Calculated properties

Crystal; Symmetry; Case; Theory; Remark; Result
VNbO4; I41/a; (001) surface, 5.1 Å film; PBEsol; doubtful: the cells may differ in a second way, such as a distortion that only some of them made, so their differences needn't come from the stated change; surface energy per unit area 0.62 J/m2
NbSi; P213; (001) surface, 5.0 Å film; PBEsol; -; E_vac − EF 4.01 eV
(001) CaLaSi2 surface; Cmcm, orthorhombic; 6.6 Å film; r²SCAN+D3(BJ); -; density of states N(E) averaged over approximately EF ± 0.2 eV 0.379 states/eV per atom
TaNbMo12; R-3; -; PBEsol; -; "density of states N(E) averaged over approximately EF ± 0.4 eV 0.563 states/eV per atom; G_VRH 119.0 GPa; E_VRH 311.2 GPa; elastic stiffness constant C11 420.4 GPa; elastic stiffness constant C12 183.8 GPa; elastic stiffness constant C13 202.5 GPa"